Calculated properties

Sc2CoSn2 (Ibam, orthorhombic); r²SCAN; density of states at the Fermi energy including spin-orbit interaction 0.48 per eV per atom
AgCuIrO4 (Imma); r²SCAN; density of states at the Fermi energy including spin-orbit interaction 0.56 per eV per atom
ScHfAl2 (P4/mmm, tetragonal); r²SCAN; density of states at the Fermi energy including spin-orbit interaction 0.52 per eV per atom; cohesive energy including spin-orbit coupling 4.69 eV per atom
PtAu2Sn8 (C2/m, monoclinic); r²SCAN; density of states at the Fermi energy including spin-orbit interaction 0.39 per eV per atom
NiTi4Te8 (C2/m, monoclinic); r2SCAN+rVV10; density of states at the Fermi energy including spin-orbit interaction 0.40 per eV per atom
Y3Pt2ZnIn3 (P-62m, hexagonal); r²SCAN; density of states at the Fermi energy including spin-orbit interaction 0.36 per eV per atom
Pd9Si2Sb (P4/mmm); r²SCAN; density of states at the Fermi energy including spin-orbit interaction 0.32 per eV per atom
Ta4Al3 (P6/mmm, hexagonal); r²SCAN; density of states at the Fermi energy including spin-orbit interaction 0.60 per eV per atom; cohesive energy including spin-orbit coupling 6.10 eV per atom
Sc2PtAu (Fm-3m); r²SCAN; density of states at the Fermi energy including spin-orbit interaction 0.54 per eV per atom
Ba3Au3Zn8 (C2/m, monoclinic); r²SCAN; density of states at the Fermi energy including spin-orbit interaction 0.36 per eV per atom
ZrIrPdGa (F-43m, cubic); r²SCAN; density of states at the Fermi energy including spin-orbit interaction 0.51 per eV per atom
Zr5BBi3 (P63/mcm, hexagonal); r²SCAN; density of states at the Fermi energy including spin-orbit interaction 0.33 per eV per atom
YbMo6Se8 (R-3); r²SCAN; density of states at the Fermi energy including spin-orbit interaction 0.88 per eV per atom
Hf2Zn2Al (Cmmm, orthorhombic); r²SCAN; density of states at the Fermi energy including spin-orbit interaction 0.46 per eV per atom; cohesive energy including spin-orbit coupling 4.06 eV per atom
YbAu3Al7 (R-3c, rhombohedral); r²SCAN; density of states at the Fermi energy including spin-orbit interaction 0.81 per eV per atom
FeSb2 (iron diantimonide) (I4/mcm, tetragonal); r²SCAN; density of states at the Fermi energy including spin-orbit interaction 0.48 per eV per atom
TiIrPtGa (I-4m2); r²SCAN; density of states at the Fermi energy including spin-orbit interaction 0.11 per eV per atom
PdAg2Au4 (Cmmm, orthorhombic); r²SCAN; density of states at the Fermi energy including spin-orbit interaction 0.33 per eV per atom
La6RuIr2Au (R3, rhombohedral); r²SCAN; density of states at the Fermi energy including spin-orbit interaction 0.69 per eV per atom
Au6Zn8Ge (R-3, rhombohedral); r²SCAN; density of states at the Fermi energy including spin-orbit interaction 0.24 per eV per atom
SrPt2Cd4 (P42/mnm, tetragonal); r²SCAN; density of states at the Fermi energy including spin-orbit interaction 0.33 per eV per atom
ZrTaC (Pmmn, orthorhombic); r²SCAN; density of states at the Fermi energy including spin-orbit interaction 0.49 per eV per atom; cohesive energy including spin-orbit coupling 7.52 eV per atom
Ga2TaNb2S6 (R32, rhombohedral); r2SCAN+rVV10; density of states at the Fermi energy including spin-orbit interaction 0.25 per eV per atom
Rb3Pu3VS8 (R-3m); r2SCAN+rVV10; density of states at the Fermi energy including spin-orbit interaction 0.68 per eV per atom
YSc3Ir4 (P4/mmm); r²SCAN; density of states at the Fermi energy including spin-orbit interaction 0.28 per eV per atom; cohesive energy including spin-orbit coupling 6.21 eV per atom
YFe4Sb12 (Im-3, cubic); r²SCAN; density of states at the Fermi energy including spin-orbit interaction 0.22 per eV per atom
Ca3Au8Bi (R3m, rhombohedral); r²SCAN; density of states at the Fermi energy including spin-orbit interaction 0.38 per eV per atom
WFeB (P-62m); r²SCAN; density of states at the Fermi energy including spin-orbit interaction 0.35 per eV per atom; cohesive energy including spin-orbit coupling 6.40 eV per atom
TiTaMoRh (F-43m, cubic); r²SCAN; density of states at the Fermi energy including spin-orbit interaction 0.34 per eV per atom
YIrGa4 (Cmcm); r²SCAN; density of states at the Fermi energy including spin-orbit interaction 0.28 per eV per atom
CaPt5Ge2 (Immm, orthorhombic); r²SCAN; density of states at the Fermi energy including spin-orbit interaction 0.32 per eV per atom
La2Au3 (Cmcm, orthorhombic); r²SCAN; density of states at the Fermi energy including spin-orbit interaction 0.76 per eV per atom